{"formula": "ordered Hf₀.₂₅Zr₀.₂₅Ti₀.₅Se₂", "case": "nanosheet", "xc": "LDA", "work function φ [eV]": 5.54}
{"formula": "Al1 Bi1 Ga1 P1", "sg": "Pmm2", "xc": "PBE", "remark": "without LO-TO splitting", "top zone-centre optical mode [cm-1]": 366}
{"formula": "Ni-Fe-Co compound NiFe₂Co", "sg": "P-6m2", "xc": "PBE", "ωp ∥ c [eV]": 5.044, "(ρλ)_avg over directions [10⁻¹⁶ Ω m²]": 7.064, "in-plane ρλ product [10⁻¹⁶ Ω m²]": 6.470, "ρ0λ along c [10⁻¹⁶ Ω m²]": 8.651}
{"formula": "ordered Ge₀.₂₅Si₀.₇₅", "sg": "R3m", "case": "at 1 GPa", "xc": "PET-OMAD-S (machine-learned potential)", "atomic volume [Å3/atom]": 20.4}
{"formula": "ordered Sc₀.₅Al₀.₅BN₂", "sg": "Pm", "xc": "PBE", "minimum optical phonon frequency ω_min at the Γ point (imaginary modes negative) [cm-1]": 84.36, "direction-averaged optical dielectric constant": 6.062, "mean long-wavelength refractive index": 2.462}
{"formula": "S2 Se3 Sn1 Te1 Zr2", "case": "nanosheet", "xc": "HSE06", "remark": "doubtful: the result may owe much to the strain of another method's geometry", "computed band gap [eV]": 0.00}
{"formula": "Nb₂Se₅ (niobium selenide)", "sg": "I4/mmm", "xc": "PBE", "electronic DOS in a window of about ±0.2 eV centered on the Fermi energy [states/eV per atom]": 0.512}
{"formula": "Mo1 Pt1 S3 Se1", "sg": "Pm", "xc": "PBEsol", "electronic DOS in a window of about ±0.2 eV centered on the Fermi energy [states/eV per atom]": 0.288, "largest atomic spin magnetic moment [μB]": 0.000}